metacinnabar (HgS) was studied in r²SCAN+rVV10, where its formation enthalpy equals -0.20 eV atom⁻¹. In the lab, it shows a formation enthalpy of -12.9 kcal/mol (metacinnabar).
the (10-1) AlCo2Ti2Si surface in P21/m was studied in r2SCAN, where its workfunction equals 4.10 eV.
CdBe3Po4 in I-42m was studied in r2SCAN, where its bulk modulus equals 46 GPa.
wurtz-kesterite ZnCu2GeO4 was studied in HSE06, where its volume per atom equals 12.1 Å3/atom.
Cs2LiAlCl6 in Fm-3m was studied in r2SCAN, where its volume per atom equals 25.7 Å3/atom.
Zr4Bi4BaCs6O18 in P2/m was studied in r2SCAN, where its bulk modulus equals 44 GPa.
Within r2SCAN, the (20-3) surface of Sn2GeO6 in P21/c is found to have a surface energy per unit area of 1.47 J/m^2.
Within r²SCAN+U, Y2MoO6 in P2/c is found to have a formation enthalpy of -3.17 eV atom⁻¹.